gallium vanadate [P-1], (-111) facet
functional: r2SCAN
semilocal ionisation energy: 7.94 eV
semilocal electron affinity: 5.66 eV